crystal  space group  case  method  remark  result  measured
alpha-cobalt  P63/mmc, no. 194  -  DFT (PBEsol)  -  near-Fermi-level density of states (DOS, window half-width ≈ 0.4 eV) 1.006 states/eV per atom; spin polarization around the Fermi energy -42.12 %; largest local magnetic moment (spin contribution) 1.613 μB  ordered moment 1.72 μB (for Co, 0 K, neutron diffraction)
UPS  P4/nmm  (100) surface, 9.3 Å film  PBEsol+SOC  doubtful  workfunction 3.66 eV  -
Ti2InS  R3m, no. 160  -  DFT (LDA)  -  near-Fermi-level density of states (DOS, window half-width ≈ 0.4 eV) 0.765 states/eV per atom  -
CsMg2Zn2As3  Pmmm, no. 47  He_i[0] defect, 32-atom host supercell, chemical potentials taken from the elemental phases  DFT (r2SCAN)  -  E_f 0.64 eV  -
Cu2CdSiS2Te2(110) slab  Fmm2, no. 42  slab thickness = 5.8 Å  DFT (PBEsol)  -  E_vac − E_CBM 4.93 eV  -
MgPd5Ag4(101) slab  P4/mmm, no. 123  slab thickness = 6.2 Å  DFT (r2SCAN)  -  workfunction 4.39 eV  -
HgCrF6  R-3, no. 148  -  revPBE0  doubtful  calculated width of the largest electronic gap close to EF 3.692 eV  -
Fe2NiPt  P4/mmm, no. 123  -  DFT (PBEsol)  -  calculated energy gap 0.00 eV  -
Nb4O5  P42/nmc, no. 137  Fe_Nb defect, site fraction 1/16  hybrid DFT (HSE06)  -  spin polarization around the Fermi energy -10.79 %; total magnetization of the cell 1 μB; largest local magnetic moment (spin contribution) 3.451 μB  -
ZrTaSn2S8  P2/m, no. 10  Sn_i[0] defect, 24-atom host supercell, chemical potentials taken from the elemental phases  SG4  doubtful: it includes the strain energy of another functional's geometry  E_f 0.72 eV  -
Nb3WMo2(010) slab  Cm, no. 8  slab thickness = 6.4 Å  BEEF-vdW  doubtful: it includes the strain energy of another functional's geometry  γ_surf 3.21 J/m2  -
CaV2O6 (calcium metavanadate)  C2/m, no. 12  -  N12  -  calculated width of the largest electronic gap close to EF 2.677 eV; calculated occupied-unoccupied gap 2.677 eV  -
PtNi3Si4  P21/m, no. 11  Zn_Si defect (next to 6 Ni and 2 Si), site fraction 1/16  hybrid DFT (HSE06)  -  near-Fermi-level density of states (DOS, window half-width ≈ 0.4 eV) 0.192 states/eV per atom  -
Cu2MnSiS4(100) slab  I-42m, no. 121  slab thickness = 7.9 Å  DFT (PBEsol)  -  largest local magnetic moment (spin contribution) 3.845 μB  -
ZrIrSn  Pnma, no. 62  -  DFT (LDA)  doubtful: it includes the strain energy of another functional's geometry  formation energy from the elements -0.60 eV atom⁻¹  -
CaSiN2 (calcium silicon nitride)  I-42d, no. 122  Sb_Si defect, site fraction 1/16  r2SCAN+D3(BJ)-ATM  doubtful: it includes the strain energy of another functional's geometry  substitutional energy 6.50 eV  -
In4Ga3AlSe8  P-42m  neutral Ga vacancy (site 3 of 3), 32-atom cell  DFT (LDA)  -  near-Fermi-level density of states (DOS, window half-width ≈ 0.4 eV) 0.427 states/eV per atom  -
trirutile MgBi2O6  -  Co_Mg defect, site fraction 1/4  DFT (r2SCAN)  doubtful: the moment doesn't fit the electron count, so bands are partly filled on this k-mesh  total magnetization of the cell 3.333 μB; largest local magnetic moment (spin contribution) 2.782 μB  -
V4WIr5(110) slab  P4/mmm, no. 123  slab thickness = 7.7 Å  DFT (PBEsol)  -  workfunction 4.93 eV  -
Ba3NiSb2O9  P-3m1, no. 164  -  WC  -  calculated occupied-unoccupied gap 0.000 eV  -
V2Ru3Ge2  R3m  (11-20) surface, 6.2 Å film  r2SCAN+SOC  -  near-Fermi-level density of states (DOS, window half-width ≈ 0.2 eV) 0.686 states/eV per atom  -
Mg3IrZn8  P3m1, no. 156  Va_Zn[0] defect (site 3 of 4), simulation box of 36 atoms  r2SCAN+SOC  -  near-Fermi-level density of states (DOS, window half-width ≈ 0.4 eV) 0.241 states/eV per atom  -
Co2FeSi  Fm-3m  Pd substituting for Fe, 1 in 8  SevenNet-0 (machine-learned potential)  -  substitutional energy 1.06 eV  -
MgTi2Nb  P4/mmm  Hf substituting for Ti, 1 in 16  r2SCAN+SOC  -  near-Fermi-level density of states (DOS, window half-width ≈ 0.4 eV) 1.228 states/eV per atom  -